Computed values

formula, symmetry, method, remark, mean AM spin splitting at the HSE06 level [eV]
NaPrTc₂O₆, "Pmn2₁, no. 31", a study of an altermagnet's splitting in HSE06 (with r2SCAN's k-mesh correction), from a coarse k-mesh, 0.015
FeBr₂F, "C2/c, no. 15", a study of an altermagnet's splitting in HSE06 (with r2SCAN+U+rVV10's k-mesh correction), from a coarse k-mesh, 0.045
cubic perovskite KVF₃, -, a test of r2SCAN+U's magnetic order (no splitting calculated), -, 0.000
LiTiVO₄, "Imma, no. 74", a test of r2SCAN+U's magnetic order (no splitting calculated), -, 0.000
CsCoCl3, P63/mmc, a test of r2SCAN+U+rVV10's magnetic order (no splitting calculated), -, 0.000
MnFeO₃, "Cc, no. 9", a study of an altermagnet's splitting in HSE06 (with r2SCAN+U's k-mesh correction), from a coarse k-mesh, 0.059
CrVO(PO₄), "C2/c, no. 15", a study of an altermagnet's splitting in HSE06 (with r2SCAN's k-mesh correction), from a coarse k-mesh, 0.072
brownmillerite Sr₂Co₂O₅, "Pnma, no. 62", a test of r2SCAN+U+rVV10's magnetic order (no splitting calculated), -, 0.000
ReCl₅, "C222₁, no. 20", a test of r2SCAN+rVV10's magnetic order (no splitting calculated), -, 0.000
CrO(OH), "Pmn2₁, no. 31", a test of r2SCAN+U's magnetic order (no splitting calculated), -, 0.000
AgHgNiCl₆, "Pc, no. 7", a test of r2SCAN+rVV10's magnetic order (no splitting calculated), -, 0.000
NbTcO₄, "Pc, no. 7", a study of an altermagnet's splitting in HSE06 (with r2SCAN's k-mesh correction), from a coarse k-mesh, 0.114
FeSbO₃, "Ima2, no. 46", a study of an altermagnet's splitting in HSE06 (with r2SCAN's k-mesh correction), from a coarse k-mesh, 0.057
Mn₅H₂F₈, "Pmn2₁, no. 31", a test of r2SCAN+U's magnetic order (no splitting calculated), -, 0.000
Cs₂OsBrClF₄, "Fmm2, no. 42", a test of r2SCAN+rVV10's magnetic order (no splitting calculated), -, 0.000
FeVO₄, "Cmcm, no. 63", a test of r2SCAN+U's magnetic order (no splitting calculated), -, 0.000